Within r2SCAN+rVV10 with HSE06 band edges, the point defect Si_P in orthorhombic black phosphorus (in the growth limit that most favours this defect) is found to have an E_form at the VBM (q = 0) of 1.23 eV and an E_form at the VBM (q = -1) of 1.26 eV.
The point defect Cl_O in TiGeO4 (#65) (Wyckoff site 4h, x = 0.2, y = 0, z = 0.5) was studied in HSE06 (remark: further charges may be stable), where its ε(1+/0) − Ev equals 2.85 eV and its Ec − ε(1+/0) equals 0.05 eV.
Within r2SCAN+rVV10 with HSE06 band edges, interstitial Be in Cd4BeSe5 (I-4) (remark: further charges may be stable) is found to have an ε(2+/1+) − Ev of 1.89 eV, an Ec − ε(2+/1+) of 0.08 eV, an ε(1+/0) − Ev of 1.95 eV and an Ec − ε(1+/0) of 0.02 eV.
Within r²SCAN, the (10-14) surface of ZnSnF6 (R-3) (ending in half a plane of F over half a plane of F and ZnSnF2, from the bulk band edges) is found to have an ionization potential of 10.65 eV.
The (102) surface of Mg2HgCdS4 (I-42m) (ending in Mg2HgCdS4 over Mg2HgCdS4, from the bulk band edges) was studied in r²SCAN, where its ionization potential equals 6.39 eV.
A nearest-neighbor C_i–Bi_Si pair in silicon was studied in HSE06 (remark: the host may rearrange around Bi_Si–C_i(-1)), where its pair binding energy (n-type limit, EF = Ec, > 0 is attractive) equals 1.14 eV.
a (10-2)-oriented C16H10AgClN2O4 surface (#7) (top layer 2 O, then AgHCl, from the bulk band edges) was studied in HSE06, where its E_vac − E_CBM equals 4.62 eV.
The (11-23) surface of TbFe3(BO3)4 (R32) (ending in O over 3 O, from the bulk band edges) was studied in r2SCAN+U (remark: 4f levels left out), where its ionization potential equals 7.16 eV.